Compound; Space group; Theory; Formation energy [eV per atom]
triclinic SrScO; #2; r²SCAN; -2.09
monoclinic (CH6N3)(H2AsO4); #14; HSE06+D3; -0.74
monoclinic CeScCdH7; #12; r²SCAN; -0.40
rhombohedral Fe3MoO6; #148; r²SCAN+U; -1.75